Simulation summary

ωB97M(2)//PBE0-D3(BJ) predicts that the gas-phase reaction LaCl2 → LaCl + Cl (remark: not checked against measurements; a ground state's spin is unsure) has a bond dissociation energy at 298 K (as an enthalpy) of 502.0 kJ mol⁻¹.

LAK on r²SCAN geometries predicts that an O atom (neighbours Zn at 1.92 Å (which has 5 O), Zn at 2.00 Å (4 O), In at 2.09 Å (6 O), In at 2.51 Å (6 O); 2.52 Å from the defect) at interstitial H (charge 0; as H on metal; nearest metals Zn at 1.7 Å, In at 2.1 Å, In at 2.7 Å, In at 3.1 Å and Ga at 3.3 Å) in InGaZnO4 with an amorphous structure (remark: a learned potential made the glass; the structure isn't a minimum in HSE06; this form is never the stable one in HSE06) has a spin-up minus spin-down s-electron count in the atomic PAW sphere of 0.004 electrons and a p-electron spin moment of the atom within its PAW sphere of 0.093 electrons.

r²SCAN ΔSCF on r²SCAN+rVV10 geometries gives a Cl atom (no bond to the surface; accepting 3 H bonds from O) of reacted SiMe3Cl (split into C3H9Si (on O) and Cl (with no bond to the surface)) on amorphous Al2O3 with 7.2 OH per nm² (coverage 0.90 per nm²) (remark: its lab check passed, but had no case like this; one small patch, and a learned potential made the glass; the surface is metastable, as it has a lower form; other products may be lower) a Cl 2p3/2 core-level binding energy (CLBE, from the surface's pre-adsorption vacuum level, aligned to one measured peak) of 203.17 eV.

transition-state theory on optB88-vdW//r²SCAN+rVV10 predicts that the reaction [C6H17NSi2]H* + Hf(NMe2)4 → [C6H17NSi2]Hf(NMe2)3* + HNMe2 (Hf(NMe2)4 = tetrakis(dimethylamido)hafnium) at a full inhibitor layer of hexamethyldisilazane (bound by SiMe3(NHSiMe3) → Si2C6H18N* + ½ H2; 1.9 per nm²) on pristine Ru(0001) (1.57 nm² surface unit cell, gas-phase pressure of 10 Pa) (remark: not checked against measurements; other bonds change too; with estimated vibrations) has an Arrhenius E_a of the reaction from the adsorbed state at 250 °C of 0.38 eV, a log10 of the first-order rate constant for reaction of the adsorbed species, in s⁻¹, at 250 °C of 4.9, a log10(k_rev/s⁻¹) at 250 °C of 4.4, an Arrhenius activation energy of the gaseous product's desorption step, 250 °C of 0.91 eV, a log10 k in s⁻¹ for the product desorption step at 250 °C of 9.3 and a log10 of the reactive sticking coefficient at 250 °C of -7.3.